{"compound": "Ru", "space_group": "P6_3/mmc", "system": "Co impurity on the (0001) surface, unreconstructed stepped (01-19) surface, terraces averaging 10.5 Å in width between alternating A- and B-type steps, Co adatom bound to the A-type step (close-packed, square microfacet), 1 Co per 8.1 Å of step length", "method": "GGA-PBEsol", "remark": "converged only to about 0.04 eV", "change in the work function from the clean surface's [eV]": -0.02}